Calculated properties

hydrogen-passivated (2×1) reconstruction of the silicon (001) surface, outside the reaction site, reaction GeCl2(g) → GeCl2* (addition to dangling bonds; the Ge atom bridges the two sites) at the two atoms of one dimer (bare Si and bare Si), surface cell area 2.36 nm² by r2SCAN+rVV10 (remark: this method missed its lab check on barriers; a barrierless path may exist; a lower path may exist) => ΔE‡ (from the adsorbed state) 1.30 eV, TS energy vs. separated reactants -1.02 eV, reverse activation energy 0.89 eV
(101) face of α-cristobalite (SiO2) bearing 4.9 silicon–hydrogen bonds per square nanometer, reaction Si-H* + BuSH → Si-SBu* + H2 (BuSH = butanethiol), 1.63 nm² surface unit cell by ωB97M-V//r2SCAN+rVV10 (remark: r2SCAN+rVV10 missed its lab check on barriers) => barrier height measured from the adsorbed state 2.25 eV, apparent activation energy relative to the separated reactants 1.78 eV